At the r²SCAN level, MnNi7Bi2As2 in I4/mmm shows an electrons per atom (filled shells, Mn 3d) of 5.6, a band centre from the Fermi level (filled shells, Mn 3d) of -2.70 eV, an electrons per atom (filled shells, Ni 3d) of 8.9, a band centre from the Fermi level (filled shells, Ni 3d) of -1.97 eV, an electrons per atom (filled shells, Bi 6s) of 1.8 and a band centre from the Fermi level (filled shells, Bi 6s) of -11.19 eV.
At the r²SCAN level, Zr2Ni17 in R-3m shows an electrons per atom (filled shells, Zr 4d) of 3.0, a band centre from the Fermi level (filled shells, Zr 4d) of -2.92 eV, an electrons per atom (filled shells, Ni 3d) of 8.8 and a band centre from the Fermi level (filled shells, Ni 3d) of -2.20 eV.